DFT results

| formula | symmetry | case | method | calculated energy gap [eV] |
|---|---|---|---|---|
| trigonal VSn2S6 | P-3m1, No. 164 | at 2 GPa | LDA | 0.0 |